Computed values

formula & case & theory & remark & result \\
\hline
an isolated pair of neutral Mg and Ru atoms & lowest electronic state found, relative to the separate atoms & scalar-relativistic Hartree-Fock & not checked against measurements & pair interaction energy at an interatomic distance of 0.2 Å 9750.4 eV; pair interaction energy at an interatomic distance of 0.25 Å 5985.2 eV; pair interaction energy at an interatomic distance of 0.3 Å 3906.8 eV; pair interaction energy at an interatomic distance of 0.35 Å 2697.4 eV; pair interaction energy at an interatomic distance of 0.4 Å 1943.5 eV; pair interaction energy at an interatomic distance of 0.45 Å 1415.6 eV \\
isolated Ca⁰–Kr⁰ atom pair & lowest electronic state found, relative to the separated-atom limit & scalar-relativistic r2SCAN & not checked against measurements & pair interaction energy at an interatomic distance of 2 Å 4.568 eV; pair interaction energy at an interatomic distance of 2.2 Å 2.333 eV; pair interaction energy at an interatomic distance of 2.4 Å 1.239 eV; pair interaction energy at an interatomic distance of 2.6 Å 0.706 eV; pair interaction energy at an interatomic distance of 2.8 Å 0.438 eV; pair interaction energy at an interatomic distance of 3 Å 0.293 eV \\
an isolated pair of neutral B and S atoms & lowest electronic state found, relative to the separate atoms & scalar-relativistic MP2 & not checked against measurements & pair interaction energy at an interatomic distance of 0.3 Å 881.8 eV; pair interaction energy at an interatomic distance of 0.35 Å 614.8 eV; pair interaction energy at an interatomic distance of 0.4 Å 438.0 eV; pair interaction energy at an interatomic distance of 0.45 Å 319.2 eV; pair interaction energy at an interatomic distance of 0.5 Å 238.2 eV; pair interaction energy at an interatomic distance of 0.6 Å 142.1 eV \\
isolated Ti⁰–Bi⁰ atom pair & lowest electronic state found, relative to the separated-atom limit & scalar-relativistic Hartree-Fock & not checked against measurements; lacks spin-orbit coupling, which matters here & pair interaction energy at an interatomic distance of 1.8 Å 11.13 eV; pair interaction energy at an interatomic distance of 2 Å 5.654 eV; pair interaction energy at an interatomic distance of 2.2 Å 2.637 eV; pair interaction energy at an interatomic distance of 2.4 Å 1.129 eV \\
an isolated pair of neutral B and Mo atoms & lowest electronic state found, relative to the separate atoms & scalar-relativistic PBE0 & not checked against measurements & pair interaction energy at an interatomic distance of 0.9 Å 56.50 eV; pair interaction energy at an interatomic distance of 1 Å 32.77 eV; pair interaction energy at an interatomic distance of 1.1 Å 18.72 eV; pair interaction energy at an interatomic distance of 1.2 Å 10.36 eV; pair interaction energy at an interatomic distance of 1.3 Å 4.858 eV; pair interaction energy at an interatomic distance of 1.4 Å 1.574 eV \\
isolated Ru⁰–Lu⁰ atom pair & lowest electronic state found, relative to the separated-atom limit & scalar-relativistic PBE0 & not checked against measurements & pair interaction energy at an interatomic distance of 0.8 Å 595.8 eV; pair interaction energy at an interatomic distance of 0.9 Å 347.5 eV; pair interaction energy at an interatomic distance of 1 Å 204.7 eV; pair interaction energy at an interatomic distance of 1.1 Å 121.6 eV; pair interaction energy at an interatomic distance of 1.2 Å 72.06 eV; pair interaction energy at an interatomic distance of 1.3 Å 41.93 eV \\
an isolated pair of neutral Cu and Br atoms & lowest electronic state found, relative to the separate atoms & scalar-relativistic ωB97M-V & not checked against measurements & pair interaction energy at an interatomic distance of 2 Å -3.186 eV \\
isolated Si⁰–S⁰ atom pair & lowest electronic state found, relative to the separated-atom limit & scalar-relativistic r2SCAN & not checked against measurements & pair interaction energy at an interatomic distance of 0.4 Å 1099.3 eV; pair interaction energy at an interatomic distance of 0.45 Å 807.3 eV; pair interaction energy at an interatomic distance of 0.5 Å 594.6 eV; pair interaction energy at an interatomic distance of 0.6 Å 340.5 eV; pair interaction energy at an interatomic distance of 0.7 Å 208.8 eV; pair interaction energy at an interatomic distance of 0.8 Å 135.1 eV \\
isolated Ar⁰–Hf⁰ atom pair & lowest electronic state found, relative to the separated-atom limit & scalar-relativistic PBE0 & not checked against measurements; lacks spin-orbit coupling, which matters here & pair interaction energy at an interatomic distance of 2.8 Å 0.324 eV; pair interaction energy at an interatomic distance of 3 Å 0.224 eV; pair interaction energy at an interatomic distance of 3.25 Å 0.126 eV; pair interaction energy at an interatomic distance of 3.5 Å 0.063 eV \\
isolated He⁰–Hf⁰ atom pair & lowest electronic state found, relative to the separated-atom limit & scalar-relativistic PBE0 & not checked against measurements; lacks spin-orbit coupling, which matters here & pair interaction energy at an interatomic distance of 2 Å 0.476 eV; pair interaction energy at an interatomic distance of 2.2 Å 0.349 eV; pair interaction energy at an interatomic distance of 2.4 Å 0.271 eV; pair interaction energy at an interatomic distance of 2.6 Å 0.213 eV; pair interaction energy at an interatomic distance of 2.8 Å 0.152 eV; pair interaction energy at an interatomic distance of 3 Å 0.095 eV \\
an isolated pair of neutral Kr and Ru atoms & lowest electronic state found, relative to the separate atoms & scalar-relativistic CCSD(T) & not checked against measurements & pair interaction energy at an interatomic distance of 0.45 Å 3302.0 eV; pair interaction energy at an interatomic distance of 0.5 Å 2350.7 eV; pair interaction energy at an interatomic distance of 0.6 Å 1286.0 eV; pair interaction energy at an interatomic distance of 0.7 Å 767.2 eV; pair interaction energy at an interatomic distance of 0.8 Å 478.4 eV; pair interaction energy at an interatomic distance of 0.9 Å 301.9 eV \\
isolated Ni⁰–Ta⁰ atom pair & lowest electronic state found, relative to the separated-atom limit & scalar-relativistic PBE0 & not checked against measurements; lacks spin-orbit coupling, which matters here & pair interaction energy at an interatomic distance of 1 Å 132.1 eV; pair interaction energy at an interatomic distance of 1.1 Å 78.14 eV; pair interaction energy at an interatomic distance of 1.2 Å 45.86 eV; pair interaction energy at an interatomic distance of 1.3 Å 26.39 eV; pair interaction energy at an interatomic distance of 1.4 Å 14.69 eV; pair interaction energy at an interatomic distance of 1.5 Å 7.708 eV \\
an isolated pair of neutral Cl and K atoms & lowest electronic state found, relative to the separate atoms & scalar-relativistic PBE0 & not checked against measurements & pair interaction energy at an interatomic distance of 0.45 Å 1018.2 eV; pair interaction energy at an interatomic distance of 0.5 Å 769.1 eV; pair interaction energy at an interatomic distance of 0.6 Å 472.0 eV; pair interaction energy at an interatomic distance of 0.7 Å 311.9 eV; pair interaction energy at an interatomic distance of 0.8 Å 207.0 eV; pair interaction energy at an interatomic distance of 0.9 Å 134.3 eV \\
isolated Re⁰–Hg⁰ atom pair & lowest electronic state found, relative to the separated-atom limit & scalar-relativistic MP2 & not checked against measurements; lacks spin-orbit coupling, which matters here & pair interaction energy at an interatomic distance of 2.4 Å 1.067 eV; pair interaction energy at an interatomic distance of 2.6 Å 0.355 eV; pair interaction energy at an interatomic distance of 2.8 Å 0.031 eV \\
an isolated pair of neutral Ca and Nb atoms & lowest electronic state found, relative to the separate atoms & scalar-relativistic Hartree-Fock & not checked against measurements & pair interaction energy at an interatomic distance of 2 Å 3.827 eV; pair interaction energy at an interatomic distance of 2.2 Å 1.994 eV; pair interaction energy at an interatomic distance of 2.4 Å 0.938 eV \\
isolated Ca⁰–Cr⁰ atom pair & lowest electronic state found, relative to the separated-atom limit & scalar-relativistic LDA & not checked against measurements & pair interaction energy at an interatomic distance of 0.2 Å 9134.4 eV; pair interaction energy at an interatomic distance of 0.25 Å 5713.2 eV; pair interaction energy at an interatomic distance of 0.3 Å 3726.0 eV; pair interaction energy at an interatomic distance of 0.35 Å 2503.3 eV; pair interaction energy at an interatomic distance of 0.4 Å 1737.9 eV; pair interaction energy at an interatomic distance of 0.45 Å 1250.4 eV \\
isolated S⁰–Fe⁰ atom pair & lowest electronic state found, relative to the separated-atom limit & scalar-relativistic Hartree-Fock & not checked against measurements & pair interaction energy at an interatomic distance of 1.8 Å 0.647 eV \\
an isolated pair of neutral P and Sc atoms & lowest electronic state found, relative to the separate atoms & scalar-relativistic ωB97M-V & not checked against measurements & pair interaction energy at an interatomic distance of 0.45 Å 963.6 eV; pair interaction energy at an interatomic distance of 0.5 Å 720.7 eV; pair interaction energy at an interatomic distance of 0.6 Å 435.7 eV; pair interaction energy at an interatomic distance of 0.7 Å 285.0 eV; pair interaction energy at an interatomic distance of 0.8 Å 188.8 eV; pair interaction energy at an interatomic distance of 0.9 Å 120.3 eV \\
isolated Na⁰–Pt⁰ atom pair & lowest electronic state found, relative to the separated-atom limit & scalar-relativistic ωB97M-V & not checked against measurements; lacks spin-orbit coupling, which matters here & pair interaction energy at an interatomic distance of 1.5 Å 9.687 eV; pair interaction energy at an interatomic distance of 1.6 Å 5.866 eV; pair interaction energy at an interatomic distance of 1.8 Å 1.743 eV; pair interaction energy at an interatomic distance of 2 Å -0.409 eV; pair interaction energy at an interatomic distance of 2.2 Å -1.594 eV \\
an isolated pair of neutral Mg and Kr atoms & lowest electronic state found, relative to the separate atoms & scalar-relativistic r2SCAN & not checked against measurements & pair interaction energy at an interatomic distance of 0.5 Å 907.0 eV; pair interaction energy at an interatomic distance of 0.6 Å 529.7 eV; pair interaction energy at an interatomic distance of 0.7 Å 312.8 eV; pair interaction energy at an interatomic distance of 0.8 Å 194.1 eV; pair interaction energy at an interatomic distance of 0.9 Å 127.7 eV; pair interaction energy at an interatomic distance of 1 Å 88.10 eV \\
isolated Br⁰–La⁰ atom pair & lowest electronic state found, relative to the separated-atom limit & scalar-relativistic LDA & not checked against measurements & pair interaction energy at an interatomic distance of 1.3 Å 73.37 eV; pair interaction energy at an interatomic distance of 1.4 Å 49.11 eV; pair interaction energy at an interatomic distance of 1.5 Å 32.43 eV; pair interaction energy at an interatomic distance of 1.6 Å 20.61 eV; pair interaction energy at an interatomic distance of 1.8 Å 6.170 eV; pair interaction energy at an interatomic distance of 2 Å -0.722 eV \\
isolated Ar⁰–Ga⁰ atom pair & lowest electronic state found, relative to the separated-atom limit & scalar-relativistic CCSD(T) & not checked against measurements & pair interaction energy at an interatomic distance of 0.9 Å 135.9 eV; pair interaction energy at an interatomic distance of 1 Å 91.46 eV; pair interaction energy at an interatomic distance of 1.1 Å 62.08 eV; pair interaction energy at an interatomic distance of 1.2 Å 42.13 eV; pair interaction energy at an interatomic distance of 1.3 Å 28.60 eV; pair interaction energy at an interatomic distance of 1.4 Å 19.50 eV \\
an isolated pair of neutral H and Sb atoms & lowest electronic state found, relative to the separate atoms & scalar-relativistic CCSD(T) & not checked against measurements & pair interaction energy at an interatomic distance of 1.2 Å 1.506 eV; pair interaction energy at an interatomic distance of 1.3 Å -0.372 eV; pair interaction energy at an interatomic distance of 1.4 Å -1.513 eV \\
isolated Lu⁰–Tl⁰ atom pair & lowest electronic state found, relative to the separated-atom limit & scalar-relativistic CCSD(T) & not checked against measurements & pair interaction energy at an interatomic distance of 0.9 Å 516.8 eV; pair interaction energy at an interatomic distance of 1 Å 319.5 eV; pair interaction energy at an interatomic distance of 1.1 Å 203.7 eV \\
isolated Y⁰–Ru⁰ atom pair & lowest electronic state found, relative to the separated-atom limit & scalar-relativistic Hartree-Fock & not checked against measurements & pair interaction energy at an interatomic distance of 0.7 Å 847.0 eV; pair interaction energy at an interatomic distance of 0.8 Å 516.8 eV; pair interaction energy at an interatomic distance of 0.9 Å 311.3 eV; pair interaction energy at an interatomic distance of 1 Å 187.4 eV; pair interaction energy at an interatomic distance of 1.1 Å 113.9 eV; pair interaction energy at an interatomic distance of 1.2 Å 69.62 eV \\
isolated Al⁰–Ti⁰ atom pair & lowest electronic state found, relative to the separated-atom limit & scalar-relativistic MP2 & not checked against measurements & pair interaction energy at an interatomic distance of 1.2 Å 28.71 eV; pair interaction energy at an interatomic distance of 1.3 Å 18.59 eV; pair interaction energy at an interatomic distance of 1.4 Å 12.26 eV; pair interaction energy at an interatomic distance of 1.5 Å 8.210 eV; pair interaction energy at an interatomic distance of 1.6 Å 5.295 eV; pair interaction energy at an interatomic distance of 1.8 Å 1.763 eV \\
isolated He⁰–Ir⁰ atom pair & lowest electronic state found, relative to the separated-atom limit & scalar-relativistic r2SCAN & not checked against measurements; lacks spin-orbit coupling, which matters here & pair interaction energy at an interatomic distance of 2 Å 0.338 eV; pair interaction energy at an interatomic distance of 2.2 Å 0.212 eV; pair interaction energy at an interatomic distance of 2.4 Å 0.126 eV; pair interaction energy at an interatomic distance of 2.6 Å 0.077 eV; pair interaction energy at an interatomic distance of 2.8 Å 0.049 eV \\
isolated Si⁰–Ge⁰ atom pair & lowest electronic state found, relative to the separated-atom limit & scalar-relativistic LDA & not checked against measurements & pair interaction energy at an interatomic distance of 1.1 Å 41.78 eV; pair interaction energy at an interatomic distance of 1.2 Å 26.72 eV; pair interaction energy at an interatomic distance of 1.3 Å 16.49 eV; pair interaction energy at an interatomic distance of 1.4 Å 9.438 eV; pair interaction energy at an interatomic distance of 1.5 Å 4.608 eV; pair interaction energy at an interatomic distance of 1.6 Å 1.370 eV \\
isolated H⁰–Ba⁰ atom pair & lowest electronic state found, relative to the separated-atom limit & scalar-relativistic CCSD(T) & not checked against measurements; less sure, as one determinant describes the pair poorly & pair interaction energy at an interatomic distance of 0.15 Å 1920.8 eV; pair interaction energy at an interatomic distance of 0.25 Å 746.4 eV; pair interaction energy at an interatomic distance of 0.3 Å 503.3 eV \\
isolated Mn⁰–Rh⁰ atom pair & lowest electronic state found, relative to the separated-atom limit & scalar-relativistic LDA & not checked against measurements & pair interaction energy at an interatomic distance of 2 Å -3.982 eV \\
isolated He⁰–Xe⁰ atom pair & lowest electronic state found, relative to the separated-atom limit & scalar-relativistic ωB97M-V & the same calculation in r2SCAN missed its lab check on noble gases' repulsion below 80 eV & pair interaction energy at an interatomic distance of 0.1 Å 7222.0 eV; pair interaction energy at an interatomic distance of 0.125 Å 5004.8 eV; pair interaction energy at an interatomic distance of 0.15 Å 3669.6 eV; pair interaction energy at an interatomic distance of 0.2 Å 2196.9 eV; pair interaction energy at an interatomic distance of 0.25 Å 1411.6 eV; pair interaction energy at an interatomic distance of 0.3 Å 945.5 eV \\
isolated Hf⁰–Re⁰ atom pair & lowest electronic state found, relative to the separated-atom limit & scalar-relativistic ωB97M-V & not checked against measurements; lacks spin-orbit coupling, which matters here & pair interaction energy at an interatomic distance of 1.1 Å 155.1 eV; pair interaction energy at an interatomic distance of 1.2 Å 92.67 eV; pair interaction energy at an interatomic distance of 1.3 Å 54.72 eV; pair interaction energy at an interatomic distance of 1.4 Å 31.48 eV; pair interaction energy at an interatomic distance of 1.5 Å 17.39 eV; pair interaction energy at an interatomic distance of 1.6 Å 9.059 eV \\